{"formula": "underdense amorphous InGaZnO₄ of density 5.24 g/cm³", "case": "O atom (bonded to 2 Ga and 1 Zn; 2.74 Å from the defect) at interstitial H (charge -1; as H on metal; nearest metals Zn at 1.7 Å, Zn at 1.8 Å, Zn at 2.9 Å, In at 3.0 Å and Ga at 3.6 Å)", "xc": "r²SCAN", "remark": "not checked against measurements; a learned potential made the glass; usually not the lowest form at this charge; includes a lasting rearrangement of the glass; without the cell's charged background, about 0.2 eV higher per unit of positive charge; with the core hole its sign may differ", "initial-state chemical shift of the O 1s binding energy from its mean in the defect-free film [eV]": -0.14, "initial-state contribution to the O 1s binding energy shift, referenced to the same atom with no defect present [eV]": -0.40}
{"formula": "dissociation of adsorbed HCN into adsorbed CN and H on the Si/Ti-terminated Ti₅Si₃(0001) surface", "xc": "harmonic transition-state theory on optB88-vdW//rev-vdW-DF2", "remark": "the same calculation in rev-vdW-DF2 missed its lab check on barriers; the program warned about an electronic state; its magnetic state may differ from rev-vdW-DF2's", "log₁₀(k_−1/s⁻¹), reverse step, per site with θ = 1 for each reacting adsorbate, T = 300 °C": -3.4}
{"formula": "monoclinic (P21/c) ZrO2 with Ce on 6.25% of the cation sites", "case": "clamped to the polar phase's (001) plane at 0% biaxial strain, in its own lowest orientation, one quasi-random Zr30Ce2O64 cell", "xc": "r²SCAN+rVV10", "Bader charge of Ce (average) [e]": 2.41, "Bader charge of Zr (average) [e]": 2.68, "Bader charge of O (average) [e]": -1.33}
{"formula": "AlN(101̄0) slab with each top Al terminated by a single NH₂ and each top N by a single H", "case": "surface N atom (bonded to 3 Al, and to Al of the adsorbate; 1.6 Å below the adsorbate-free surface's top heavy atom) beside the adsorbed product of the step N-H* + N-AlEt2* → (N)2AlEt* + C2H6 (earlier: AlEt3 monomer binds at N-H and loses Et as C2H6), areal coverage of 1.08 per square nanometer", "xc": "r²SCAN+rVV10", "remark": "the product may have lower forms", "N-Al bond length (min) [Å]": 1.88, "largest bond length d(N–Al) [Å]": 1.93, "nitrogen–aluminum bond distance to the adsorbate [Å]": 2.03}
{"formula": "otherwise H-covered Si(110)", "case": "band of the Si-Cl stretch of Cl bonded to Si (one mode per cell) at the reacting site before the step SiH2Cl* → SiH* + HCl(g) (at two bonded surface atoms (Ge-SiH2Cl and Ge-H)), 1.3 nm² cell", "xc": "r²SCAN+rVV10", "remark": "not checked against measurements; this method's intensities are noisy on Si and Ge, and weak ones by twofold or more", "integrated IR absorption intensity per cell, polarised along the surface normal [km/mol]": 31}
{"formula": "4H-SiC(112̄0)/SiO₂ interface structure", "case": "Si atom (bonded to 3 C at 1.91 to 2.07 Å; 0.0 Å from the defect's centre; 0.6 Å into the 4H-SiC from the interface) at a Si dangling bond (backed by three C) (charge -1; 0.6 Å into the 4H-SiC from the interface) in a stack", "xc": "r²SCAN ΔSCF on HSE06 geometries", "remark": "atoms' shifts narrowly missed their lab check; one small model of the interface; the frozen core made Si's shifts 12% too large in test molecules", "Si 2p BE shift vs. the same atom without the defect [eV]": -2.04}
{"formula": "CH₃CH₂C(ads) on Ir(111)", "xc": "RPBE//rev-vdW-DF2", "remark": "the same calculation in rev-vdW-DF2 missed its lab check", "formation energy relative to CH₄(g) and H₂(g) [eV]": 2.17}
{"formula": "gas-phase reaction InCl2Br → InClBr + Cl", "xc": "a collision-limit estimate on CCSD(T)//PBE0-D3(BJ)", "remark": "not checked against measurements", "log10(k∞,max/s⁻¹) at 200 °C": -21.7, "log10(k∞,max/s⁻¹) at 300 °C": -14.9, "log10(k∞,max/s⁻¹) at 400 °C": -10.1}
{"formula": "the aqueous cleavage of the Si-Si bond of SiH3-SiH3 (a cluster model of silicon) by OH⁻", "case": "3 further explicit waters, etchant at 1 mol/L, associative path", "xc": "ωB97M-V/C-PCM//B3LYP-D4", "remark": "this method missed its lab check; the change with temperature is unreliable", "log10 of the per-bond transition state theory rate in s⁻¹ at 80 °C in 1 M etchant": 5.0}
{"formula": "amorphous phase of In-Ga-Zn-O with 3:1:2 cation stoichiometry", "case": "Zn atom (bonded to 4 O; 2.34 Å from the defect) at interstitial H (charge -1; as H on metal; nearest metals In at 1.8 Å, Ga at 2.2 Å, Zn at 2.3 Å, In at 3.1 Å and In at 3.3 Å)", "xc": "r²SCAN", "remark": "such values missed their lab check; a learned potential made the glass; usually not the lowest form at this charge", "⁶⁷Zn NMR quadrupolar coupling parameter C_Q [MHz]": 13.7, "EFG tensor asymmetry": 0.07}
{"formula": "Cl* on Mo(110) with 5.3 pre-adsorbed Cl* per nm²", "case": "in-plane cell area 1.12 nm²", "xc": "rev-vdW-DF2", "remark": "the layer rearranges into a higher form than its reference, and a lower one may exist", "shortest Cl–Mo bond length between adsorbate and surface [Å]": 2.45}
{"formula": "pristine Ru(0001)", "case": "trimethylaluminium adsorbed on a full inhibitor layer of acetic acid (bound by AcOH → C2H3O2* + ½ H2; 7.6 per nm²), A = 1.57 nm² per cell", "xc": "rev-vdW-DF2//r²SCAN+rVV10", "remark": "not checked against measurements; the inhibitors move aside, over an unknown barrier", "adsorption energy of the intact molecule, negative when bound [eV]": -0.62}
{"formula": "bare TiSi₂ (C54) (001)", "case": "bis(cyclopentadienyl)ruthenium adsorbed, 1.57 nm² periodic slab, gas held at 10 Pa", "xc": "transition-state theory on optB88-vdW//r²SCAN+rVV10", "remark": "not checked against measurements; includes a rearrangement of the surface; the adsorbed molecule has a nearly broken bond; the slab has a lower form", "log10 of the equilibrium site occupancy (fraction of sites) by the intact molecule at 250 °C, neglecting reactions": 0.0}
{"formula": "cubic intermetallic AuAl₂", "sg": "Fm3̄m", "case": "C replacing Al (C_{Al})", "xc": "PBEsol", "remark": "not checked against measurements", "E_f − E_f,min for C sites, Au-rich limit bounded by zero native defect formation energy [eV]": 1.60, "E_f − E_f,min for C sites, Al-rich limit bounded by zero native defect formation energy [eV]": 3.73, "defect formation energy relative to the lowest-energy C site, with chemical potentials halfway between their extremes [eV]": 2.42}
{"formula": "bilayer of α-In2Se3-type Ga2Se3 (fourfold side up) on α-In2Se3-type Ga2Se3 (fourfold side down) in AbBcA CaBbC stacking", "case": "sites labeled bottom to top, uppercase for anions and lowercase for cations", "xc": "r²SCAN+rVV10", "remark": "not checked against measurements", "valence band edge relative to the vacuum level above the top surface (at 0.32 of the distance from Γ to M) [eV]": -5.059, "fraction of the VBM state localized on layer 1 from the bottom [%]": 50, "fraction of the VBM state localized on layer 2 from the bottom [%]": 50, "E_CBM(M) − E_vac (top side) [eV]": -3.782, "wavefunction weight on layer 1 from the bottom at the conduction band edge E_c [%]": 50, "wavefunction weight on layer 2 from the bottom at the conduction band edge E_c [%]": 50}
{"formula": "a free-standing (11-20) film of 10 cation layers cut from wurtzite (P63mc) GaN", "case": "with 3 H2O taken up on each face per 29 Å² cell", "xc": "r²SCAN+rVV10", "remark": "not checked against measurements; some molecules are loosely bound and turn easily; sensitive to the arrangement of H", "effective CN in cation plane 7, counted from the surface of higher vacuum energy": 4.0, "effective CN in cation plane 8, counted from the surface of higher vacuum energy": 4.0, "effective CN in cation plane 9, counted from the surface of higher vacuum energy": 4.0, "effective CN in cation plane 10, counted from the surface of higher vacuum energy": 3.9}
{"formula": "atomic O adsorbate on a free-standing single layer of WS₂", "case": "surface concentration 0.72E14 cm-2", "xc": "r²SCAN+rVV10", "remark": "not checked against measurements", "electronic adsorption energy ΔE_ads, exothermic negative [eV]": -3.25, "adsorption energy relative to ½ O₂ [eV]": -0.42}
{"formula": "[Au(C₆H₄N₃)(H₂O)] dissolved in water", "case": "linear, singlet, ligand bound by 1 ring N; ligand, in any protonation state: benzotriazole", "xc": "B3LYP-D4/C-PCM with no outer waters", "highest harmonic vibrational frequency [cm^-1]": 3782}
{"formula": "OH-terminated α-cristobalite SiO₂(101) with 4.9 single Si-OH groups per nm²", "case": "band of the bend of CH bonded to two C and Hf (the 6th highest in wavenumber of 6 such; 3 modes per cell) at the reacting site after the step O-H* + HfCp(NMe2)3 → O-Hf(C5H5)(NMe2)2* + HNMe2, in-plane cell area of 1.6 nm²", "xc": "PBEsol", "remark": "not checked against measurements; the product may have lower forms", "integrated IR absorption intensity per cell, polarised along the surface normal [km/mol]": 50}
{"formula": "corundum (Al₂O₃)", "case": "vacancy–Zn complex (V_{O}–Zn_{Al}), charge -1, atom: Zn with 4 O at 2.03 to 2.35 Å and 2 Al at 2.58 to 2.61 Å, part of the defect", "xc": "r²SCAN", "QTAIM atomic charge of Zn in the ground state [e]": 0.09}
{"formula": "polar dissociation of an isolated BF₂(NH₃) molecule to BF(NH₃)⁺ and F⁻ by electron impact", "xc": "r²SCAN-D4//ωB97X-D3(BJ)", "remark": "not checked against measurements", "thermochemical onset at 0 K [eV]": 9.42}
{"formula": "non-crystalline Ga-Zn oxide of metal composition Ga:Zn = 2:1", "case": "O atom (bonded to 3 Ga; 2.90 Å from the defect) at interstitial H (charge -1; as H on metal; nearest metals Ga at 1.6 Å, Ga at 1.9 Å, Ga at 2.6 Å, Zn at 2.7 Å and Zn at 3.2 Å)", "xc": "HSE06 on r²SCAN geometries", "remark": "such values missed their lab check; a learned potential made the glass; usually not the lowest form at this charge", "¹⁷O quadrupole coupling C_Q (eQV_zz/h) [MHz]": 3.77}
{"formula": "w-AlN:Gd with Gd at 4.17% of cation sites", "case": "σ = 0, single SQS configuration, Al₄₆Gd₂N₄₈", "xc": "PBEsol", "remark": "not checked against measurements", "a-axis lattice parameter [Å]": 3.143, "c-axis lattice constant [Å]": 5.018}
{"formula": "Al(CH3CH(CH2)CH3)2(iPr-amd) adsorbed on Al/Ni-terminated NiAl(110)", "case": "iPr-amd: N,N'-diisopropylacetamidinate", "xc": "detailed balance with unit sticking on r²SCAN+rVV10//rev-vdW-DF2", "remark": "the same calculation in rev-vdW-DF2 missed its lab check on binding energies", "log10 of the desorption rate constant in s⁻¹ at 200 °C": 7.0, "log10 of the desorption rate constant in s⁻¹ at 300 °C": 9.0, "log10 of the desorption rate constant in s⁻¹ at 400 °C": 10.4}